Calculations on Ni2AsTe (P-6m2) with r²SCAN yield a resistivity times mean free path along worst axis of 9.53 ×10⁻¹⁶ Ω m².

Calculations on Sr2CaPd4In3 (P-4m2) with r²SCAN yield a unscreened plasma energy of free electrons of 4.24 eV, a least unscreened plasma energy over polarisations of 3.92 eV, a lowest plasmon of 10.17 eV, a plasmonic quality −ε1/ε2 at 633 nm of 0.86, a sunlight absorbed by an opaque piece of 35 % and a daylight through a 10 nm film of 46 %.

Calculations on Sc4BiPTe2 (P2/m) with r²SCAN yield an electrons per atom (filled shells, Sc 3d) of 1.9, a band centre from the Fermi level (filled shells, Sc 3d) of -2.68 eV, an electrons per atom (filled shells, Bi 6s) of 1.6, a band centre from the Fermi level (filled shells, Bi 6s) of -11.49 eV, an electrons per atom (filled shells, Bi 6p) of 4.0 and a band centre from the Fermi level (filled shells, Bi 6p) of -2.89 eV.

With r2SCAN+U+rVV10, we obtain for VI2Br (C2/m) a site moments (V) of 1.95 μB, a site moments (I) of -0.07 μB and a site moments (Br) of -0.03 μB.

Calculations on KSbP2Se6 (P21) with r2SCAN+rVV10 yield an electrons per atom (filled shells, Se 4p) of 4.5 and a band centre from the valence band top (filled shells, Se 4p) of -2.03 eV.

With r2SCAN+rVV10, we obtain for CeGdH2Br4 (P-6m2) a mean Bader charge (Ce) of 1.86 e, a mean Bader charge (Gd) of 1.94 e, a mean Bader charge (H) of -0.60 e and a mean Bader charge (Br) of -0.65 e.

Calculations on Cs2TlLaO4 (I-4) with r2SCAN+rVV10 yield an electrons per atom (filled shells, La 5d) of 1.4, a band centre from the valence band top (filled shells, La 5d) of -1.63 eV, an electrons per atom (filled shells, La 4f) of 0.2, a band centre from the valence band top (filled shells, La 4f) of -1.08 eV, an electrons per atom (filled shells, O 2p) of 4.9 and a band centre from the valence band top (filled shells, O 2p) of -1.10 eV.

Calculations on PbBiInCl6 (P-31c) with r2SCAN+rVV10 yield a mean Bader charge (Pb) of 1.34 e, a mean Bader charge (Bi) of 1.75 e, a mean Bader charge (In) of 0.85 e and a mean Bader charge (Cl) of -0.66 e.

Calculations on ordered CsLiPSe3 (C2/m) with r2SCAN+rVV10 yield a distance to the next valence band of 0.22 eV.

Calculations on Nb4VGe3 (I4/mcm) with r²SCAN yield a mean Bader charge (Nb) of 0.74 e, a mean Bader charge (V) of 0.70 e and a mean Bader charge (Ge) of -1.23 e.

With r2SCAN+U shifted to the HSE06 gap, we obtain for CuMg30MnO32 (P4/mmm) a refractive index at 589 nm (across c) of 1.72 and a refractive index at 589 nm (along c) of 2.65.

Calculations on Na3PuBr7 (Cm) with r2SCAN+rVV10 yield an energy above hull of 71 meV/atom, a cohesive energy of 3.22 eV/atom, a density of 4.14 g/cm³ and a formation energy with spin-orbit coupling of -1.640 eV/atom.

Calculations on Y2ZnGa (P4/mmm) with r²SCAN yield a volume of 23 Å³/atom.

Calculations on SrAuGa (P63/mmc) with r²SCAN yield a states at Fermi level with spin-orbit coupling of 0.55 per eV per atom.

With HSE06, we obtain for Rb2AgCdF6 (I4/mmm) a sizes of the largest moments within atomic spheres (Ag) of 0.62 μB.

Calculations on YScRhZn (F-43m) with r²SCAN yield a states at the Fermi level of 0.59 per eV per atom.

With r2SCAN+rVV10, we obtain for C7H15N3O5 (P21) a formation energy of -0.5 eV/atom.

With r²SCAN, we obtain for Rh2Cu2Zn3 (R-3m) a bulk modulus of 167 GPa.

Calculations on K4(O2)Br3 (C2/c) with r2SCAN+rVV10 yield a nearest neighbours (O–O) of 1.33 Å, a nearest neighbours (K–O) of 2.69 Å and a nearest neighbours (K–Br) of 3.14 Å.

Calculations on C21H17N (P-1) with r2SCAN+rVV10 yield a mean Bader basin volume (C) of 10.6 Å³, a mean Bader basin volume (H) of 7.0 Å³ and a mean Bader basin volume (N) of 16.1 Å³.

With r2SCAN+rVV10 shifted to the HSE06 gap, we obtain for Na3SbTe3 (P213) a direct absorption at 589 nm of 0.00 per μm and an efficiency of an ideal solar cell 0.5 μm thick by direct absorption of 19.7 %.

With r²SCAN, we obtain for Y2NiRh4P3 (P-4m2) an electrons per atom (filled shells, Y 4d) of 2.1, a band centre from the Fermi level (filled shells, Y 4d) of -3.04 eV, an electrons per atom (filled shells, Ni 3d) of 8.8, a band centre from the Fermi level (filled shells, Ni 3d) of -1.97 eV, an electrons per atom (filled shells, Rh 4d) of 8.2 and a band centre from the Fermi level (filled shells, Rh 4d) of -3.50 eV.

Calculations on C9H10NO12Tb (P-1) with r2SCAN+rVV10 shifted to the HSE06 gap (remark: 4f levels left out) yield an onset of direct absorption at 1 per μm of 5.01 eV, a calculated onset above band gap of 0.39 eV, an onset of direct absorption at 10 per μm of 5.05 eV, a direct absorption at 589 nm of 0.00 per μm and an efficiency of an ideal solar cell 0.5 μm thick by direct absorption of 0.0 %.

Calculations on Rh3Al4 (R-3m) with r²SCAN yield a volume of 15 Å³/atom.